Computed values

Within PBEsol, the band of the Si-O stretch of O bonded to Mo and Si (mixed with the Mo-O stretch of O bonded to Mo and Si; one mode per cell) at the reacting site after the step O-MoCl3(OH)* + H2O → O-MoCl2(OH)2* + HCl (earlier: MoCl5 binds at O-H and loses Cl as HCl, then H2O replaces the grafted group's Cl with OH, releasing HCl) on alpha-cristobalite SiO$_{2}$ (101) surface carrying 4.9 × 10¹⁴ single silanols/cm² (1.6 nm² cell) (remark: such values missed their lab check in r2SCAN+rVV10; the product may have lower forms) is found to have a harmonic normal-mode frequency of 972 cm-1.